DFT results

Task: estimate the r2SCAN result for hexagonal Ti2Hf3Ge3 (P63/mcm).
Answer: energy of the cheapest swap of two unlike atoms 0.51 eV

Q: What does r2SCAN give for Pd8In2S (P4/mmm)?
A: The bulk modulus is 158 GPa.

Task: estimate the HSE06 result for orthorhombic ZnBaF4 (Cmc21).
Answer: calculated least direct gap 7.14 eV

Q: What does r2SCAN give for CaPbO3 (Pnma)?
A: The calculated band gap is 1.22 eV.

Q: What does r2SCAN+rVV10 give for rhombohedral Au2Na6Cs (R-3m)?
A: The shear modulus is 4 GPa and the Young's modulus is 11 GPa.

Task: estimate the r2SCAN+rVV10 result for the (001) surface of Ga (Cmce).
Answer: surface energy 0.93 J/m²
When Ga (Cmce) is measured, the mean surface energy is 0.767 J/m² (283 to 293 K).

Q: What does r2SCANh give for Cu16AsP15N32 (I-4)?
A: The net moment is 0.00 μB per atom.

Task: estimate the r2SCAN result for the (100) surface of La3Pt4In7 (C2/m).
Answer: adsorption energy of whole H2O in r2SCAN -0.83 eV

Task: estimate the r2SCAN+U result for a neutral missing vanadium atom in monoclinic VSbO5 (C2/c) (V-rich).
Answer: defect formation energy 12.05 eV

Task: estimate the HSE06 result for Sr3CdGa8(SeO3)16 (P1).
Answer: net moment 0.00 μB per atom

Q: What does HSE06 give for monoclinic WSrN3 (C2/c)?
A: The calculated band gap is 2.33 eV.

Task: estimate the r2SCAN+rVV10 result for rhombohedral YB (R-3m).
Answer: barrier to sliding 1.91 meV/Å² and barrier to sliding, at the harder gap if there are two 1.91 meV/Å²